First-principles data

Formula, Space group, System, Functional, Remark, Calculated band gap E_g [eV]
ordered Ge0.25Si0.75, "P3m1, no. 156", at 1 GPa, GW (G0W0@LDA), -, 0.82
CdGeSb2Se5, P3m1, -0.5% biaxial strain in the (0001) plane, HSE06@PBE, "doubtful: the step to a band edge, which was taken from another method's bands, may not hold here", 0.53